Simulation summary

orthorhombic Ta2O5 (tantalum pentoxide) in Pbam, uniaxial [100] strain of -1%
functional: mBJ
remark: doubtful
hole mass (harmonic mean over directions): 5.284 m_e

orthorhombic MnNi5Ga6 in Immm, (001) plane strained biaxially by +2%
functional: PBEsol+DMFT
remark: not the ground state
calculated band gap: 0.00 eV